Calculated properties

When Zr/Nb(110), single adatom at a close-packed step is calculated with transition-state theory on r²SCAN+rVV10 with PBEsol's prefactor (remark: this method missed its lab check on barriers; the slab's magnetism may be an artefact), the rate per path of hopping along the step's foot (25 °C) is 3.5e+07 s⁻¹, the rate per path of hopping along the step's foot (100 °C) is 3.2e+08 s⁻¹, the rate per path of hopping along the step's foot (250 °C) is 3.9e+09 s⁻¹ and the rate per path of hopping along the step's foot (400 °C) is 1.6e+10 s⁻¹.
We ran transition-state theory on PBEsol with r²SCAN+rVV10's prefactor on a single Fe adatom at a triangular-microfacet step edge (B step) on the (111) face of Ag (remark: the same calculation in r2SCAN+rVV10 missed its lab check on barriers) and found that its rate per path of hopping along the step's foot (25 °C) is 360000 s⁻¹, its rate per path of hopping along the step's foot (100 °C) is 8.7e+06 s⁻¹, its rate per path of hopping along the step's foot (250 °C) is 3.2e+08 s⁻¹ and its rate per path of hopping along the step's foot (400 °C) is 2.4e+09 s⁻¹.
When a single Au adatom at a triangular-microfacet step edge (B step) on the (0001) face of Mg is calculated with transition-state theory on RPBE with r²SCAN+rVV10's prefactor (remark: the same calculation in r2SCAN+rVV10 missed its lab check on barriers; the adatom is metastable, as it's lower once it enters or rearranges the surface), the rate per path of hopping along the step's foot (25 °C) is 2e+07 s⁻¹, the rate per path of hopping along the step's foot (100 °C) is 1.9e+08 s⁻¹, the rate per path of hopping along the step's foot (250 °C) is 2.4e+09 s⁻¹ and the rate per path of hopping along the step's foot (400 °C) is 1e+10 s⁻¹.
When Mg/Al(100), single adatom at a close-packed step is calculated with transition-state theory on r²SCAN+rVV10 (remark: this method missed its lab check on barriers), the rate per path of hopping along the step's foot (25 °C) is 8.8e+08 s⁻¹, the rate per path of hopping along the step's foot (100 °C) is 4.9e+09 s⁻¹, the rate per path of hopping along the step's foot (250 °C) is 3.5e+10 s⁻¹ and the rate per path of hopping along the step's foot (400 °C) is 1e+11 s⁻¹.